DFT (r2SCAN) run on Cs₂KInBr₄ (I4/mmm) (remark: doubtful: the cell and its end members may not have kept one structure) finished: energy of mixing ΔE_mix (reference states: K₃InBr₄ and Cs₃InBr₄, both in space group I4/mmm) = 27.95 meV atom⁻¹